First-principles data

8H-silicon carbide; r2SCAN0; calculated widest gap near the Fermi level: 3.639 eV; calculated gap between filled and empty levels: 3.639 eV; vs experimental value: band gap 2.86 eV (8H, indirect, exciton gap)
Ga2Si2O7 (C2/m), Pb substituting for Ga, 1 in 8; DD-r2SCANH; calculated widest gap near the Fermi level: 3.039 eV; calculated gap between filled and empty levels: 2.573 eV; net spin moment of the cell: 1 μB; largest spin moment on one atom: 0.240 μB